Calculated properties

* (101)-oriented alpha-cristobalite SiO₂ with 4.9 Q3 Si-OH surface sites per nm², band of the antisymmetric B-Cl stretch of Cl bonded to B (mixed with the skeletal bend at B bonded to two Cl and O; one mode per cell) at the reacting site after the step O-H* + BCl3 → O-BCl2* + HCl, A_cell = 1.6 nm²: r2SCAN+rVV10 (remark: not checked against measurements; the product may have lower forms) surface-normal component of the infrared intensity per cell 31 km/mol